strontium magnesium iron oxide (Sr₃MgFe₂O₉) (P3m1) by hybrid DFT (HSE06) -> ΔHf -2.06 eV/atom
intermetallic WCo₇ (Fm3̄m), (001) in-plane biaxial strain of +2%, no out-of-plane cell relaxation by hybrid DFT (HSE06) -> mean density of states in a window of roughly ±0.2 eV centred on EF 0.451 states/eV per atom, electron spin polarization in an energy window around EF 59.46 %, highest spin moment of any atom 1.914 Bohr magnetons
intermetallic HfFeRhIn (F4̄3m) by DFT (LDA) -> average volume per atom 15.0 A^3/atom
In4Ga2Te3Se3 (P3m1), +1.2% biaxial strain in the (0001) plane by HSE06+D3 -> average volume per atom 31.9 A^3/atom
iron palladium sulfide (FePdS₂) (P6̄m2) by DFT (LDA) -> mean density of states in a window of roughly ±0.2 eV centred on EF 0.819 states/eV per atom, average Fermi velocity 2.906 10⁵ m/s, highest spin moment of any atom 0.000 Bohr magnetons, electron spin polarization in an energy window around EF -24.09 %
intermetallic CuAuNiSn₂ (P3m1) by RPA@r2SCAN -> ΔHf -0.11 eV/atom
2H-YCuO2 (P63/mmc) by TASK -> threshold energy for strong absorption (10 per micrometer) 3.759 eV, optical reflectance for 589 nm light 12.31 %, real part of the complex refractive index at 589 nm 2.081, extinction coefficient at 589 nm 0.000, real part of the complex refractive index at 193 nm 1.802, extinction coefficient at 193 nm 0.321
Mn6Te5S (R3), +0.8% uniaxial strain along [11-20] by PET-OMat-S (machine-learned potential) -> strain-induced change in total energy 0.238 meV atom⁻¹, stress along the uniaxial loading direction (positive for tension) 0.444 GPa
Ag₃TeSe₄ (Pm3̄m), C2/m atomic arrangement with 50% mixed pairs by DFT (r2SCAN) -> mass density 7.225 g/cc, ⟨dNN⟩ 2.804 Å, lattice constant a 5.607 Å
Ge₃Sn₂SeTe₄ (Imm2), +2% equibiaxial strain in (001) by DFT (PBEsol) -> strain-induced change in total energy 6.897 meV atom⁻¹, avg. in-plane stress (+ = tension) 2.045 GPa
barium tin sulfide (Ba₅SnS₆) (C2/m) by PET-OMat-S (machine-learned potential) -> G_Hill 23.96 GPa, Young's modulus (Voigt–Reuss–Hill average) 60.21 GPa, Poisson's ratio νH in the Hill approximation 0.256, polycrystalline longitudinal sound velocity 4.133 km/s, shear sound speed (polycrystalline) 2.366 km/s, Debye temperature from elastic wave velocities 245.9 K
CrGeAl₂ (I4/mmm), 10 GPa by BEEF-vdW -> magnetic moment per atom 0.00 μB per atom
Li2ZnTi3O8 (P213), -0.8% biaxial strain in the (001) plane by r2SCAN50 -> theoretical E_gap 8.44 eV
BaVAsO6 (P-31c) by B1WC (remark: doubtful: it includes the strain energy of another functional's geometry) -> configurational energy (P312 ordering taken as zero) -0.158 meV atom⁻¹
Al₅As₄Bi (I4̄) by DFT (PBEsol) -> elastic modulus C13 49.27 GPa, elastic modulus C33 97.56 GPa, elastic modulus C44 45.83 GPa, Poisson's ratio νH in the Hill approximation 0.271, polycrystalline longitudinal sound velocity 5.075 km/s, shear sound speed (polycrystalline) 2.845 km/s
AgBC₄PN₃ (R3m), uniaxial [112̄0] strain of +1.2% by PET-OMat-S (machine-learned potential) -> strain-induced change in total energy 0.004 meV atom⁻¹, stress along the uniaxial loading direction (positive for tension) 0.082 GPa
WC-type RuB, +1.6% [112̄0] uniaxial strain, lateral dimensions fixed by TPSS -> mean density of states in a window of roughly ±0.2 eV centred on EF 0.294 states/eV per atom, average Fermi velocity 6.345 10⁵ m/s
TiRhCoTl (I-4m2) by HISS -> mean density of states in a window of roughly ±0.4 eV centred on EF 0.277 states/eV per atom, highest spin moment of any atom 1.833 Bohr magnetons
C₁₀H₂CuF₁₂O₄ (P1̄), 3 GPa by HSE06+D3(BJ) -> theoretical E_gap 3.71 eV
SrCuInS3 (Cmcm), -1.5% uniaxial strain along [001] by DFT (r2SCAN) -> largest Cu–ligand distance in the first coordination shell 2.376 Å, ⟨ε⊥⟩ 0.392 %
C₆H₆F₈O₆ (C2/c), 1 GPa by rVV10 -> electron band mass 3.01 m_0
magnesium scandium nitride (Mg₄Sc₂N) (I4/mmm) by DFT (r2SCAN) -> elastic modulus C33 81.24 GPa, elastic modulus C44 41.66 GPa, Poisson's ratio νH in the Hill approximation 0.231, polycrystalline longitudinal sound velocity 6.935 km/s, shear sound speed (polycrystalline) 4.102 km/s, Debye temperature from elastic wave velocities 491.6 K
intermetallic CdAl₇ (Fm3̄m) by hybrid DFT (HSE06) (remark: doubtful) -> mean density of states in a window of roughly ±0.2 eV centred on EF 0.376 states/eV per atom
Pd4PtSe (C2/m) by MACE-MPA-0 (machine-learned potential) -> ΔHf -0.07 eV/atom